Calculated properties

Compound  Symmetry  Method  Result
Ba3TiAl2O9  P-3m1  DFT (PBEsol)  E_f -2.86 eV/atom
Tl2MgFCl3  Immm  GW (G0W0@r2SCAN)  calculated E_gap 4.29 eV